Calculated properties

AlRu (#221), rhodium dopant on an aluminum site by r²SCAN (remark: not checked against measurements) -> Rh impurity formation energy, referenced to bulk Rh and bulk Al 2.31 eV
gaseous CH3CHF2, name: 1,1-difluoroethane by binary-encounter-Bethe (BEB) theory on G0W0 levels//ωB97X-D3(BJ) (remark: not checked against measurements) -> electron energy at the peak of the ionisation cross section 100 eV
corundum (Al2O3), complex of a carbon dopant on an oxygen site and a zinc dopant on an aluminum site, charge +2, spin 1/2, about C1 symmetry by r2SCAN on HSE06 geometries -> total spin population on the Al atoms 0.06 electrons, total spin population on the C atoms 0.60 electrons, total spin population on the O atoms 0.29 electrons, total spin population on the Zn atoms 0.05 electrons
SiO2(101) surface (α-cristobalite) bearing 4.9 OH/nm² as single silanols, reaction O-Mn(C5H5)* + N2H4 → O-Mn(NHNH2)* + CpH (co-reactant's ligand exchange; following O-H* + MnCp2 → O-Mn(C5H5)* + CpH; the grafted Mn is bonded to one O and one OH of the surface), 1.63 nm² cell by r2SCAN+rVV10 (remark: other bonds change too; the reference surface isn't in its lowest form) -> ΔE_ZPE of the overall reaction, from separated reactants to separated products 0.06 eV
the reaction CH3CH2I* → C2H5* + I* on Mo(110) precovered with 5.3 I per nm², 1.12 nm² cell by optB88-vdW//rev-vdW-DF2 (remark: not checked against measurements; the layer rearranges into a higher form than its reference, and a lower one may exist) -> ΔE_rxn (species adsorbed separately) -0.85 eV
gas-phase insertion pathway from AlF3 + SiHCl to Al(SiHClF)F2 by transition-state theory with Eckart tunneling on CCSD(T)//ωB97X-D3(BJ) (remark: the same calculation in ωB97M-V missed its lab check on rates; in ωB97M-V at 300 °C it's limited by collisions, so only an upper bound; overstated, as the saddle lies below the reactants; may be far slower at low pressure) -> common logarithm of the high-pressure limiting rate coefficient in cm³ molecule⁻¹ s⁻¹ at 100 °C -9.4, common logarithm of the high-pressure limiting rate coefficient in cm³ molecule⁻¹ s⁻¹ at 200 °C -9.4, common logarithm of the high-pressure limiting rate coefficient in cm³ molecule⁻¹ s⁻¹ at 300 °C -9.4, common logarithm of the high-pressure limiting rate coefficient in cm³ molecule⁻¹ s⁻¹ at 400 °C -9.4
fcc Ir Σ9 (221)[1-10] symmetrical tilt grain boundary containing Cu, substituting for Ir, 4.51 solute atoms per nm² by PBEsol + Landauer transport (remark: the same calculation in r2SCAN missed its lab check on pure metals' clean boundaries; may not be converged) -> solute-induced increase in specific grain boundary resistance 0.108 fΩ m², ASR (area-specific resistance) 0.718 fΩ m², average electron reflection coefficient 58.7 %, Landauer conductance per unit area 0.8170 ×10¹⁵ S/m²
indium zinc oxide (amorphous, 5 In per 1 Zn), O atom (neighbours Zn at 2.11 Å (which has 5 O), Zn at 2.16 Å (4 O), In at 2.17 Å (5 O), In at 2.18 Å (3 O); 2.62 Å from the defect) at an O vacancy (charge 0; the missing O was bonded to 2 In and 1 Zn; nearest metals In at 1.2 Å, In at 2.1 Å, Zn at 2.2 Å, Zn at 3.1 Å and In at 3.4 Å) by r2SCAN with a full core hole (remark: such values missed their lab check; a learned potential made the glass) -> O K-edge absorption onset shift relative to the same atom without the defect -0.20 eV, shift of the intensity-weighted mean energy of the O K-edge absorption vs. the same atom with the defect absent 0.09 eV
O-terminated TiN(111) (O in all next-layer N positions) with H on one O in three, reaction O-H* + InMe3 → O-InMe2* + CH4 (first ligand exchange), 0.93 nm² cell by rev-vdW-DF2//r2SCAN+rVV10 (remark: not checked against measurements) -> adsorption energy before reaction, E(adsorbed) − E(separated) -1.03 eV, E(separated products) − E(separated reactants) -1.84 eV, E_rxn with the gaseous product still adsorbed, relative to the separated reactants -2.03 eV, desorption energy of the gaseous product 0.19 eV
clean rutile TiO2(110) slab, ordered monolayer of the carboxylic acid C12H25NO2 (R-COOH → RCOO* + H*, R = 11-aminoundecyl, H* on a surface anion), 2.61 molecules per nm², 1 per cell by BEEF-vdW on rev-vdW-DF2 geometries (remark: this kind of calculation missed its lab check; sensitive to the slab's thickness; such changes were mostly too negative) -> work function change upon coating (vacuum level shift, no band bending) -1.88 eV
wet-etch reaction in which aqueous OH⁻ breaks the Si-Si bond of silicon modeled as a Si(SiH3)2(OH)-SiH3 cluster, 2 further explicit waters, etchant at 1 mol/L, associative path by B3LYP-D4/C-PCM (remark: this method missed its lab check) -> G(top) − G(bottom) at 25 °C for the two points that set the ωB97M-V barrier 70.1 kJ mol⁻¹
Ni2Si (Pnma), Ir on Si's site, rich limits set by the pure elements or spontaneous vacancies, ignoring other compounds by RPBE on r2SCAN geometries (remark: not checked against measurements) -> Ir impurity formation energy in the Ni-rich limit, referenced to bulk Ir 0.86 eV, Ir impurity formation energy in the Si-rich limit, referenced to bulk Ir 2.40 eV